Simulation summary

Task: estimate the DFT-HSE06 result for RbLuW2O8 (P-3m1).
Answer: calculated E$_g$ 6.20 eV

Q: What does r²SCANh give for SrCu$_{16}$Hg$_7$Ge$_8$S$_{32}$ (Cm, monoclinic)?
A: The volume per atom is 20.1 A^3/atom.

Q: What does r²SCAN+rVV10 give for Cs$_2$CdSnTe$_4$ (I-42m, tetragonal)?
A: The heat of formation is -0.82 eV atom⁻¹.

Q: What does r²SCAN+rVV10 give for Sr3In11 (Immm)?
A: The bulk modulus B$_0$ is 43 GPa.

Task: estimate the DFT-r2SCAN result for the (310) TaPd$_5$ surface (C2/m, monoclinic).
Answer: workfunction 4.81 eV

Task: estimate the DFT-r2SCAN result for the (001) Pt$_5$ZnAs surface (P4/mmm, tetragonal).
Answer: E$_{ad}$ of O using r²SCAN 1.644 eV, energy of adsorption of OOH (r²SCAN meta-GGA) 3.92 eV and r2SCAN adsorption energy of O relative to that of OOH -2.27 eV

Q: What does r²SCANh give for NaCuSe (P4/nmm, tetragonal)?
A: The heat of formation is -0.78 eV atom⁻¹.

Q: What does DFT-r2SCAN give for the neutral point defect $\mathrm{V_{O}}$ in NaTbSi$_2$O$_6$ (P-1, triclinic) (remark: 4f moments left out)?
A: The total magnetic moment change ΔM upon vacancy formation is 0.00 μ_B.

Q: What does DFT-r2SCAN give for KCo$_2$Se$_3$ (P2$_1$/m, monoclinic)?
A: The net magnetic moment μ is 0.00 μ_B/atom.

Task: estimate the r²SCAN+U result for the neutral point defect $\mathrm{V_{O}}$ in Li$_4$MnW$_3$O$_{12}$ (P1, triclinic).
Answer: total magnetic moment change ΔM upon vacancy formation 0.00 μ_B

Task: estimate the r²SCAN+rVV10 result for the (230) surface of HgZn3S4 (Pmn21).
Answer: surface energy γ 0.54 J/m2

Task: estimate the DFT-r2SCAN result for N8Te6 (R-3) (no spin).
Answer: volume per atom 18.2 A^3/atom

Task: estimate the the study of adsorption in BEEF-vdW (on RPBE's structures) result for the (110) ordered Hf$_{0.5}$Ti$_{0.5}$N surface (P4/mmm, tetragonal).
Answer: standard deviation of the hydrogen adsorption energy over the BEEF-vdW ensemble 0.24 eV

Task: estimate the r²SCAN+rVV10 result for PbSn$_2$Te$_3$ (P-3m1, trigonal).
Answer: equilibrium crystal shape (ECS) elongation 1, flatness of the Wulff polyhedron 1, percentage area of the main crystallographic form in the equilibrium habit 29 %, weighted surface energy γ̄ (Wulff shape) 0.37 J/m2, formation energy of a 5-nanometer particle -0.255 eV atom⁻¹ and sphericity of the equilibrium crystal shape 0.96

Task: estimate the DFT-HSE06 result for BiGaO3 (R3m).
Answer: calculated E$_g$ 4.29 eV

Task: estimate the r²SCAN0 result for Sr$_4$Ca$_{11}$VO$_{16}$ (I4/mmm, tetragonal).
Answer: heat of formation -3.07 eV atom⁻¹

Task: estimate the the study of a defect in DD-RSH-CAM (with r²SCAN's lattice and size correction) result for Ti on Ta's site in M'-YTaO4 (P2/c).
Answer: E$_C$ − E$_D$ (DD-RSH-CAM) 4.99 eV, E$_A$ − E$_{VBM}$ of the defect (DD-RSH-CAM) 2.22 eV and min(E$_T$ − E$_V$, E$_C$ − E$_T$) for the deepest defect level in DD-RSH-CAM 2.22 eV

Q: What does DFT-HSE06 give for scheelite-type BaWO$_4$?
A: The electron Fermi-surface complexity factor calculated with the HSE06 hybrid functional is 2.1, the smallest principal electron effective mass (HSE06) is 1.72 m_e, the HSE06 electron effective mass along the heaviest direction is 6.58 m_e, the minimum vertical separation between the two lowest conduction bands near the CBM (HSE06) is 0.00 eV, the assured HSE06 conduction-band complexity factor is 2 and the assured conduction-band density of states effective mass at the HSE06 level is 3.07 m_e.

Q: What does DFT-r2SCAN give for the (111) surface of Ca2MnGe2O7 (P-421m) (remark: may be polar)?
A: The surface energy γ is 0.85 J/m2.

Task: estimate the DFT-r2SCAN result for NaSc4S5 (R-3m, rhombohedral).
Answer: heat of formation -2.07 eV atom⁻¹

Task: estimate the BEEF-vdW against the same mixture relaxed again result for HfNbGaC (P6$_3$mc, hexagonal) (compare: mixture).
Answer: ΔE vs. competing-phase mixture (BEEF-vdW) -16 meV/atom

Task: estimate the r²SCAN+U result for Ca$_3$Mo$_2$O$_7$ (Cmc2$_1$, orthorhombic).
Answer: volume per atom 12.7 A^3/atom

Q: What does DFT-r2SCAN give for YMgIn (P-62m, hexagonal)?
A: The ρ$_{0λ}$ is 83.6 10⁻¹⁶ Ω m², the resistivity–mean free path product along the most favorable axis is 47.9 10⁻¹⁶ Ω m², the resistivity times electron mean free path along the axis where the product is largest is 133.3 10⁻¹⁶ Ω m² and the signed spin polarisation of the current (majority +, minority −) is 0.00 %.

Q: What does DFT-r2SCAN give for YFe$_2$Al (R-3m, rhombohedral)?
A: The net magnetic moment μ is 0.00 μ_B/atom.